First-principles data

We ran PBE on the neutral Te vacancy in wurtzite MgTe [P6₃mc, hexagonal] (biaxially strained by -0.5% in the (0001) plane, cell of 36 atoms) and found that its average outward relaxation of the first-neighbor shell around the defect is -0.374 Å and its maximum host-atom displacement Δr_max is 0.482 Å.
We ran PBE on a neutral Sn antisite on the Si site (next to 1 Si and 3 Sn) in SnSi₂ [P3m1, trigonal] (calculated in a cell of 24 atoms) and found that its average outward relaxation of the first-neighbor shell around the defect is 0.158 Å and its maximum host-atom displacement Δr_max is 0.209 Å.
When a neutral Cl antisite on the Br site in K₃Cl₂Br [P3̄m1, trigonal] (calculated in a cell of 36 atoms) is calculated with PBE, the average outward relaxation of the first-neighbor shell around the defect is -0.069 Å and the maximum host-atom displacement Δr_max is 0.078 Å.
We ran PBEsol on the neutral As vacancy (site 6 of 7) in Ga₆AlAs₇ [Cm, monoclinic] (calculated in a cell of 42 atoms) and found that its average outward relaxation of the first-neighbor shell around the defect is -0.266 Å and its maximum host-atom displacement Δr_max is 0.560 Å.